Simulation summary

Cu₂BaO₄ (I4₁/a), temperature: 300, mass of: Ba, mass: 40.0 by Boltzmann equation in PET-MAD, on a structure that the potential relaxed and DFT didn't, with Ba's mass set to 40 => mean lattice thermal conductivity at 300 K by the Boltzmann equation in a learned potential, with one element's mass changed 7.46 W/(m K), lattice thermal conductivity in its best direction at 300 K by the Boltzmann equation in a learned potential, with one element's mass changed 7.57 W/(m K), lattice thermal conductivity in its worst direction at 300 K by the Boltzmann equation in a learned potential, with one element's mass changed 7.41 W/(m K), ratio of the best direction's lattice thermal conductivity to the worst's at 300 K by the Boltzmann equation in a learned potential, with one element's mass changed 1.02, mean lattice thermal conductivity with one isotope of each element at 300 K by the Boltzmann equation in a learned potential, with one element's mass changed 7.50 W/(m K), mean width of the phonons, as a share of their frequency, at 300 K by the Boltzmann equation in a learned potential, with one element's mass changed 1.85 %
GaNiO₃ (P1̄) by hybrid DFT (HSE06) (remark: without scattering by spins) => lattice thermal conductivity along a at 300 K by the Boltzmann equation in HSE06 14.51 W/(m K), lattice thermal conductivity along b at 300 K by the Boltzmann equation in HSE06 13.54 W/(m K), lattice thermal conductivity along c at 300 K by the Boltzmann equation in HSE06 14.79 W/(m K), mean lattice thermal conductivity with one isotope of each element at 300 K by the Boltzmann equation in HSE06 13.75 W/(m K), lattice thermal conductivity in its best direction at 300 K by the Boltzmann equation in HSE06 15.73 W/(m K)
BaLaC4 (I41/amd) by r2SCAN, from the optical spectrum => plasma energy of the free electrons 3.30 eV
wurtzite AlN (P63mc) by hybrid DFT (HSE06) => computed least direct gap 5.62 eV, density 3.28 g/cm³, energy above competing phases -1506 meV/atom; vs lab value: band gap = 6.0 eV (direct), density = 3.3 g/cm³ (ceramic, 99% purity)
NaGa₃Se₂O₈F₆ (R3̄m) by hybrid DFT (HSE06) => computed least direct gap 5.53 eV, density 3.74 g/cm³, energy above competing phases 25 meV/atom
Zn4GeO6 (P3) by DFT (r2SCAN) => bulk modulus 88 GPa
Zr₃Ba₄O₁₀ (I4/mmm) by DFT (r2SCAN) => lattice thermal conductivity along a at 300 K by the Boltzmann equation in r2SCAN 3.54 W/(m K), lattice thermal conductivity along b at 300 K by the Boltzmann equation in r2SCAN 3.54 W/(m K), lattice thermal conductivity along c at 300 K by the Boltzmann equation in r2SCAN 2.08 W/(m K), free path beyond which half of the heat is carried at 300 K by the Boltzmann equation in r2SCAN 3.0 nm, mean lattice thermal conductivity with one isotope of each element at 300 K by the Boltzmann equation in r2SCAN 3.06 W/(m K), share of the heat-carrying phonons' scattering that is by four-phonon collisions at 300 K by the Boltzmann equation in r2SCAN 18.7 %
Nb₂MgCu₄Te₈ (I4̄2m) by DFT (r2SCAN) => density 5.49 g/cm³, energy above competing phases 62 meV/atom, cohesive energy 3.63 eV/atom
In₂HgTe₃Se (P3m1) by r2SCAN+rVV10 => density 6.39 g/cm³, energy above competing phases 84 meV/atom, cohesive energy 2.66 eV/atom, states at Fermi level 0.16 per eV per atom
Sr2HgSbO6 (C2/m) by r2SCAN+rVV10 => density 6.94 g/cm³, energy above competing phases 92 meV/atom, cohesive energy 4.44 eV/atom
Ni₂Fe (Pnma) by DFT (r2SCAN) => density 8.72 g/cm³, energy above competing phases 20 meV/atom, cohesive energy 4.74 eV/atom, states at Fermi level 0.54 per eV per atom; vs lab value: Ni2Fe (awaruite, Pm-3m): density = 8.1 g/cm³ (natural mineral, specific gravity, minor Co, S and SiO2)
BaPd (P63/mmc) by DFT (r2SCAN) => bulk modulus 41 GPa
BiMg₃Sb₅ (I2₁2₁2₁) by r2SCAN+rVV10 => shear modulus 13 GPa, Young's modulus 34 GPa
InSb (Pbam), (100) surface by r2SCAN+rVV10 => surface energy 0.41 J/m2
Zn12GaAl3Sb8Te10 (P1), (301) surface by r2SCAN+rVV10 (remark: may be polar) => surface energy 0.62 J/m2
RhVTa₂ (Fm3̄m), (211) slab by DFT (r2SCAN) => work function 4.00 eV
PbCsSb (P6₃mc), temperature: 600, bands: hse06, carriers: holes, doping: 19 by AMSET without the carriers' screening of phonons (r2SCAN's bands fitted to HSE06's, with spin-orbit coupling) => mobility of holes at 600 K by AMSET 142 cm²/(V s), mobility of holes at 600 K by AMSET along the second-best axis 153 cm²/(V s), share of polar phonons in the pure crystal's scattering of holes at 600 K 91 %, rate at which polar phonons scatter holes in the pure crystal at 600 K 47.7 per ps, mobility with 10¹⁹ holes per cm³ at 600 K by AMSET 99 cm²/(V s), conductivity with 10¹⁹ holes per cm³ at 600 K by AMSET 161 S/cm
Tc₅W₂Ge₂ (I4/mmm) by linear response in PBEsol => electron-phonon coupling λ 0.83
WNbC₂ (P6̄m2) by DFT (r2SCAN) => volume 11.0 Å³/atom
ZnI₂Cl (C2) by r2SCANh => volume 38.1 Å³/atom
SrCaTe2 (R-3m) by DFT (r2SCAN) => bulk modulus 37 GPa
NiMgO₂ (Imma) by r2SCAN+U => largest atomic moment 1.66 μB, magnetisation 0.00 T, lead of parallel spins over the best other order -107 meV per magnetic atom
Ir₃Sn₇O₂₀ (Cmmm), temperature: 300 by DFT (r2SCAN) => share of the heat-carrying phonons' scattering that is by four-phonon collisions at 300 K by the Boltzmann equation in r2SCAN 4.3 %, free path beyond which half of the heat is carried at 300 K by the Boltzmann equation in r2SCAN 99.8 nm, rise in the lattice thermal conductivity in r2SCAN at 300 K with one isotope of each element 3.4 %
InNb₆Si (Pmna) by anisotropic Eliashberg theory in r2SCAN => superconducting temperature by anisotropic Eliashberg theory in r2SCAN 19.9 K
WPrN₃ (Pna2₁) by r2SCANh => static dielectric constant 59.2
BiY₂Ca₇LiS₄F₁₆ (Cmmm) by r2SCAN+rVV10 => net magnetic moment 0.00 μB/atom
GeSi₄S₆ (F4̄3m), carriers: both by PBEsol, with the gap widened to HSE06's => electronic permittivity with the gap widened to HSE06's 4.8, static permittivity with the gap widened to HSE06's 6.1
K₅Te (Pmmn) by DFT (r2SCAN) => bulk modulus 5 GPa
Ni₃Pb₂O₈ (C2/m) by r2SCAN+U => bulk modulus 62 GPa
Ti2Mo3CrC6 (P3m1) by DFT (r2SCAN) => density 7.14 g/cm³, cohesive energy 6.70 eV/atom, states at Fermi level 0.213 per eV per atom
Ta₂Ti₂SrBa₂KO₁₂ (R3̄m) by DFT (r2SCAN) => spin polarisation of the current, negative for the minority spin 0.00 %, lowest plasma frequency of any direction 0.34 eV, highest plasma frequency of any direction 2.12 eV, resistivity times mean free path 59.8 10⁻¹⁶ Ω m², resistivity times mean free path, along the best axis 40.5 10⁻¹⁶ Ω m², root-mean-square Fermi velocity 3.63 10⁵ m/s
Po5Te4I (C2/m) by r2SCAN+rVV10 => spin polarisation of the current, negative for the minority spin 0.00 %, root-mean-square Fermi velocity 11.17 10⁵ m/s, lowest plasma frequency of any direction 1.27 eV, resistivity times mean free path 27.6 10⁻¹⁶ Ω m², resistivity times mean free path, along the best axis 9.9 10⁻¹⁶ Ω m², resistivity times mean free path, along the worst axis 277.4 10⁻¹⁶ Ω m²